Computed values

- H-terminated Si(111) (apart from the reaction site), band of the antisymmetric Ge-H stretch of GeH3 bonded to Si (2 modes per cell) at the reacting site after the step GeH4(g) → GeH3* + H* (at two neighbouring top atoms (bare Si and bare Si)), 1.2 nm² cell: r2SCAN+rVV10 (remark: the product may have lower forms) mean length of the stretching bonds 1.530 Å, Cartesian force constant between the bond's two atoms (along the bond) 15.6 eV/Å²
- OH-terminated α-cristobalite SiO2(101) with 4.9 single Si-OH groups per nm², band of the Si-O stretch of OH bonded to Si (mixed with the motion of the slab's own bonds; one mode per cell) at the reacting site after the step O-HfCl3* + N2H4 → O-HfCl2(NHNH2)* + HCl (earlier: HfCl4 binds at O-H and loses Cl as HCl), 1.6 nm² cell: GGA-PBEsol (remark: the product may have lower forms) mean length of the stretching bonds 1.623 Å
- (0001) face of beta-Si3N4 carrying 6.0 NH2 sites and 6.0 NH sites per nm², band of the Si-N stretch of NH2 bonded to Si (mixed with the motion of the slab's own bonds; 2 modes per cell) at the reacting site before the step N-H* + Hf(MeCp)2Me(OMe) → N-Hf(MeCp)2(OMe)* + CH4, 1.5 nm² cell: r2SCAN+rVV10 mean length of the stretching bonds 1.728 Å, Cartesian force constant between the bond's two atoms (along the bond) 20.2 eV/Å², share of the named motion in the band 69 %
- (3 NH2 + NH3)/AlN(0001) with one adsorbate atop every surface Al, band of the antisymmetric N-H stretch of hydrogen-bonded NH3 bonded to Al (3 modes per cell), 1.0 nm² cell: rev-vdW-DF2 (remark: the slab has an unscreened polarization field) mean length of the stretching bonds 1.036 Å
- OH-terminated α-Al2O3(0001) with 15.3 bridging OH nm⁻², band of the O-H stretch of hydrogen-bonded OH bonded to two Al and Hf (2 modes per cell) at the reacting site before the step O-H* + O-HfCl3* → (O)2HfCl2* + HCl (earlier: HfCl4 binds at O-H and loses Cl as HCl), 1.4 nm² cell: GGA-PBEsol mean length of the stretching bonds 1.003 Å